Calculated properties

| Compound | Space group | System | Theory | Remark | Result |
|---|---|---|---|---|---|
| Fe2Ga2S5 | - | Al substituting for Fe in a sheet, 1 in 8 | DFT (PBEsol) | not the ground state | electron spin polarization in an energy window around EF -15.93 %; net spin magnetization integrated over the cell 10.37 Bohr magnetons; highest spin moment of any atom 2.732 Bohr magnetons |
| FeCoGaSi | F4̄3m | (110) surface, t_film = 3.9 Å | HSE06 hybrid DFT | - | electron spin polarization in an energy window around EF 73.81 %; highest spin moment of any atom 2.812 Bohr magnetons |